Simulation summary

Within r²SCAN, cesium chlorate in R3m is found to have a density of 3.66 g/cc, a signed distance to the hull of all other phases (positive above) of 90 meV/atom and an E_coh per atom of 2.93 eV/atom. As measured, it has a density of 3.57 g/cm³ (hexagonal, 298 K).